When a ruthenium substitutional in cubic diamond (C) (neutral) is calculated with HSE06 (remark: from a small supercell, whose images affect the defect strongly), the Ru self-force constant (same in all directions) is 48.9 eV/Å².
When aluminum-site ruthenium in w-AlN (charge +1) is calculated with PBEsol (remark: from a small supercell, whose images affect the defect strongly), the Ru self-force constant along the softest principal axis is 12.1 eV/Å², the intermediate principal on-site spring constant k_mid of ruthenium is 27.7 eV/Å² and the largest eigenvalue of the on-site force-constant matrix of Ru is 27.7 eV/Å².